Computed values

According to r2SCAN, Bᵢ in Si₂W [I4/mmm, tetragonal] (P_B₂H₆ = P_H₂ = 1 bar, solid solution only, compounds not considered) (remark: not checked against measurements) has a base-10 logarithm of the solid solubility of boron at 100 °C in atoms per matrix atom of -31.4, a base-10 logarithm of the solid solubility of boron at 400 °C in atoms per matrix atom of -15.2 and a base-10 logarithm of the solid solubility of boron at 800 °C in atoms per matrix atom of -7.6.

According to r²SCAN+rVV10, the reaction [C2H3O2]* + MoCp2H2 → H* + [C2H3O2]MoH(C5H5)2* (MoCp2H2 = bis(cyclopentadienyl)dihydridomolybdenum) at a full inhibitor layer of acetic acid (bound by AcOH → C2H3O2* + ½ H2; 5.6 per nm²), less one molecule per cell, on TiN (100), bare (simulation cell cross-section 1.78 nm²) (remark: not checked against measurements; from a constrained structure, not a true saddle; the constraint may raise the top) has a saddle-point energy relative to the isolated reactants of 2.44 eV and an activation energy from the adsorbed state of 3.64 eV.

At the RPBE level, the bcc Mo(001) / 28.5 O atoms per nm² / bcc Mo(001) junction (listed from the bottom up, close-packed rows parallel) (remark: the same calculation in r2SCAN missed its lab check; an idealized interface; a lower structure may exist) shows a minimum work of separation of 0.74 J/m².

At the BEEF-vdW on rescaled rev-vdW-DF2 geometries level, Al/Rh-terminated RhAl(110) with one Al atom 4.3 Å below the surface replaced by Ag (remark: the same calculation in rev-vdW-DF2 missed its lab check on pure metals) shows an E_sub (Ag replacing Al, solid Ag and Al as references) of 2.76 eV.